## K4CrAgP2 (Pmma, no. 51)
r2SCAN+rVV10 results
density: 2.84 g/cc
energy relative to the most stable decomposition products: 58 meV atom⁻¹
cohesion energy: 2.55 eV atom⁻¹

## RbCuSb2Se2S2 (Cmcm, no. 63)
r2SCAN+rVV10 results
density: 5.09 g/cc
cohesion energy: 3.29 eV atom⁻¹

## Co5F14 (P-1, no. 2)
r2SCAN+U results
density: 4.09 g/cc
energy relative to the most stable decomposition products: 20 meV atom⁻¹

## U2Ru3Pt3 (R-3m, no. 166)
DFT-r2SCAN results
density: 17.09 g/cc
cohesion energy: 6.42 eV atom⁻¹
DOS at the Fermi level: 1.088 per eV per atom

## LiBC (P-6m2, no. 187)
DFT-r2SCAN results
density: 2.15 g/cc
cohesion energy: 5.56 eV atom⁻¹
DOS at the Fermi level: 0.038 per eV per atom

## RbSrBi (P4/nmm, no. 129)
DFT-r2SCAN results
density: 4.32 g/cc
cohesion energy: 2.47 eV atom⁻¹

## NpNiB4 (I4/mmm, no. 139)
DFT-r2SCAN results
density: 9.30 g/cc
energy relative to the most stable decomposition products: 387 meV atom⁻¹
cohesion energy: 5.80 eV atom⁻¹
DOS at the Fermi level: 0.50 per eV per atom

## LuBO3 (Cm)
DFT-PBE results
density: 7.30 g/cc
energy relative to the most stable decomposition products: 82 meV atom⁻¹
cohesion energy: 6.93 eV atom⁻¹
experimental value: LuBO3 (phase not stated): density 6.9 g/cm³